Computed values

Task: estimate the r²SCAN result for rs-AlN with 8.33 cation% Ga and 8.33 cation% La (stress-free, one quasi-random Al40Ga4La4N48 cell) (remark: the same calculation in r2SCAN+rVV10 missed its lab check).
Answer: total energy difference with respect to the wurtzite phase 544.8 meV per formula unit

Task: estimate the transition-state theory with Eckart tunneling on ωB97M-V//ωB97X-D3(BJ) result for the gas-phase abstraction SiH3N(CH3)2 + CF3 → SiH3N(CH2)(CH3) + CHF3.
Answer: log10(k_∞/cm³ molecule⁻¹ s⁻¹) at 100 °C -15.7, log10(k_∞/cm³ molecule⁻¹ s⁻¹) at 200 °C -15.3, log10(k_∞/cm³ molecule⁻¹ s⁻¹) at 300 °C -15.1 and log10(k_∞/cm³ molecule⁻¹ s⁻¹) at 400 °C -14.9